DFT (PBE) run on (001)-oriented HfZrO4 surface (P2_1, monoclinic), 5.3 Å film finished: calculated band-gap energy = 2.26 eV